1. Ti2Cu2Ga3 [Cmcm]: r²SCAN electrons per atom (filled shells, Ga 4p) 2.4, band centre from the Fermi level (filled shells, Ga 4p) -3.44 eV
2. CaY5 [Cm]: r²SCAN electrons per atom (filled shells, Y 4d) 2.1, band centre from the Fermi level (filled shells, Y 4d) -0.98 eV
3. Zr3Zn3Al2 [Cmcm]: r²SCAN electrons per atom (filled shells, Zr 4d) 3.3, band centre from the Fermi level (filled shells, Zr 4d) -1.51 eV, electrons per atom (filled shells, Zn 3d) 9.9, band centre from the Fermi level (filled shells, Zn 3d) -7.40 eV, electrons per atom (filled shells, Al 3p) 2.9, band centre from the Fermi level (filled shells, Al 3p) -2.70 eV
4. Pb2HgO2IBr [Cm]: r2SCAN+rVV10 electrons per atom (filled shells, O 2p) 5.0, band centre from the valence band top (filled shells, O 2p) -3.01 eV, electrons per atom (filled shells, I 5p) 5.4, band centre from the valence band top (filled shells, I 5p) -1.49 eV, electrons per atom (filled shells, Br 4p) 5.5, band centre from the valence band top (filled shells, Br 4p) -1.85 eV
5. HoB12 [Fm-3m]: r²SCAN electrons per atom (filled shells, Ho 5d) 1.9, band centre from the Fermi level (filled shells, Ho 5d) -4.70 eV, electrons per atom (filled shells, B 2p) 2.3, band centre from the Fermi level (filled shells, B 2p) -5.15 eV
6. MgFeInO4 [Imma]: r2SCAN+U electrons per atom (filled shells, Fe 3d) 5.7, band centre from the valence band top (filled shells, Fe 3d) -5.25 eV, electrons per atom (filled shells, In 5s) 0.5, band centre from the valence band top (filled shells, In 5s) -4.79 eV, electrons per atom (filled shells, In 5p) 0.7, band centre from the valence band top (filled shells, In 5p) -3.27 eV
7. Rb2BaPa2O7 [I4/mmm]: r²SCAN electrons per atom (filled shells, Pa 5f) 1.5, band centre from the valence band top (filled shells, Pa 5f) -1.67 eV, electrons per atom (filled shells, O 2p) 4.8, band centre from the valence band top (filled shells, O 2p) -1.87 eV
8. CrF3 [P4/mbm]: r2SCAN+U electrons per atom (filled shells, Cr 3d) 3.8, band centre from the valence band top (filled shells, Cr 3d) -2.12 eV, electrons per atom (filled shells, F 2p) 5.6, band centre from the valence band top (filled shells, F 2p) -3.73 eV
9. Sr8Bi4OF2 [I4/mmm]: r2SCAN+rVV10 electrons per atom (filled shells, Bi 6s) 1.8, band centre from the valence band top (filled shells, Bi 6s) -9.79 eV, electrons per atom (filled shells, Bi 6p) 5.0, band centre from the valence band top (filled shells, Bi 6p) -1.21 eV, electrons per atom (filled shells, O 2p) 5.4, band centre from the valence band top (filled shells, O 2p) -3.23 eV
10. Ta5Ru6In [P2/m]: r²SCAN electrons per atom (filled shells, Ta 5d) 3.7, band centre from the Fermi level (filled shells, Ta 5d) -3.54 eV, electrons per atom (filled shells, Ru 4d) 7.3, band centre from the Fermi level (filled shells, Ru 4d) -3.29 eV, electrons per atom (filled shells, In 5s) 1.0, band centre from the Fermi level (filled shells, In 5s) -7.40 eV
11. LaMgAu4Sn2 [R-3m]: r²SCAN electrons per atom (filled shells, Sn 5s) 1.6, band centre from the Fermi level (filled shells, Sn 5s) -7.61 eV, electrons per atom (filled shells, Sn 5p) 3.1, band centre from the Fermi level (filled shells, Sn 5p) -3.35 eV
12. CaLaBiFeO6 [Pc]: r2SCAN+U electrons per atom (filled shells, Bi 6p) 1.2, band centre from the Fermi level (filled shells, Bi 6p) -5.10 eV, electrons per atom (filled shells, Fe 3d) 5.7, band centre from the Fermi level (filled shells, Fe 3d) -6.46 eV, electrons per atom (filled shells, O 2p) 5.0, band centre from the Fermi level (filled shells, O 2p) -3.29 eV
13. Cs2TlBiO4 [I-4]: r²SCAN electrons per atom (filled shells, Bi 6s) 1.6, band centre from the valence band top (filled shells, Bi 6s) -8.83 eV, electrons per atom (filled shells, Bi 6p) 1.4, band centre from the valence band top (filled shells, Bi 6p) -3.95 eV, electrons per atom (filled shells, O 2p) 5.0, band centre from the valence band top (filled shells, O 2p) -2.73 eV
14. TaNbS4 [Pm]: r2SCAN+rVV10 electrons per atom (filled shells, Ta 5d) 3.8, electrons per atom (filled shells, Nb 4d) 4.0, electrons per atom (filled shells, S 3p) 4.4, band centre from the valence band top (filled shells, S 3p) -3.06 eV
15. TlCeMnS3 [Pnma]: r²SCAN electrons per atom (filled shells, Tl 6s) 1.9, band centre from the valence band top (filled shells, Tl 6s) -5.18 eV, electrons per atom (filled shells, Tl 6p) 0.9, electrons per atom (filled shells, Ce 5d) 1.7, electrons per atom (filled shells, Ce 4f) 1.2, band centre from the valence band top (filled shells, Ce 4f) -0.27 eV
16. Y4NiSeS2 [P2/m]: r²SCAN electrons per atom (filled shells, Y 4d) 2.1, band centre from the Fermi level (filled shells, Y 4d) -2.94 eV, electrons per atom (filled shells, Ni 3d) 8.9, band centre from the Fermi level (filled shells, Ni 3d) -1.86 eV, electrons per atom (filled shells, Se 4p) 4.6, band centre from the Fermi level (filled shells, Se 4p) -4.73 eV